When the cleavage of the Si–N bond of SiF₂-NH in cyclic SiF₂NH(SiH₂NH)₂, a cluster model for silicon nitride, by aqueous HF₂⁻ (3 additional explicit water molecules, 1 M etchant, associative mechanism) is calculated with ωB97M-V/C-PCM//B3LYP-D4 (remark: this method missed its lab check), the ΔG of the product complex vs. separated reactants (25 °C) is -67.6 kJ mol⁻¹.
We ran DD-PBE0 on r²SCAN geometries on an extra indium atom in fluorosilicate glass (SiOF) with F content of 7% (q = +3 e, Fermi level in mid-gap, arithmetic mean over the global-minimum sites of the cells) (remark: not checked against measurements; the glass is a bond-switching model) and found that its E_sol vs. isolated In atom is 3.34 eV.
When the reaction W(CO)6 → W(CO)5* + CO on a-Si₃N₄ surface bearing 4.3 NH₂ groups and 4.3 NH groups per nm² (surface cell area 1.16 nm²) is calculated with r²SCAN+rVV10 (remark: one patch of a glass that a learned potential made; the slab has a lower form), the Bader charge of the reacting N atom at the transition state is -1.53 e, the Bader charge of the reacting W atom at the transition state is 1.67 e and the Bader charge of the reacting C atom at the transition state is 1.07 e.
When the dissociation of gas-phase TiO⁺ into Ti⁺ and O is calculated with ωB97M-V//ωB97X-D3(BJ) (remark: not checked against measurements; unsure, as CCSD(T) disagrees), the D(0 K) is 6.33 eV.
We ran HSE06 hybrid DFT on a Vac(N)-Cd(Ga) pair in wurtzite gallium(III) nitride [P6₃mc, hexagonal] (total magnetization (μB): 0 for q = +2, 1 for q = +1) (remark: one charge is never the lowest (negative U); such energies were too low in their lab check) and found that its vertical emission energy for radiative electron capture at charge state +2 is 1.61 eV and its vertical optical transition energy for hole ionization at q = +2 is 1.60 eV.
When the dissociation of adsorbed cyclo[C(CH₂CH₃)(SiH)CHCHCHCH] into adsorbed EtCp and SiH on the Ni-terminated δ-Ni₂Si(100) surface (lattice parameters b < a < c) is calculated with r²SCAN+rVV10//rev-vdW-DF2 (remark: not checked against measurements), the ΔE of reaction with adsorbates at infinite separation is -0.11 eV.
We ran HSE06 hybrid DFT on an Alᵢ center in cubic boron monoarsenide (remark: a lower state may be missing; a less sure level; this method missed its lab check) and found that its E(3+/2+) - E_VBM is 0.53 eV, its E_CBM - E(3+/2+) is 1.30 eV, its E(2+/+) - E_VBM is 0.95 eV and its E_CBM - E(2+/+) is 0.88 eV.
We ran r2SCAN meta-GGA on zinc blende AlN with Ca on 8.33% of the cation sites and Ta on 4.17% of the cation sites (stress-free, one quasi-random Al42Ca4Ta2N48 cell) (remark: not checked against measurements) and found that its E − E_wz is 105.2 meV per formula unit.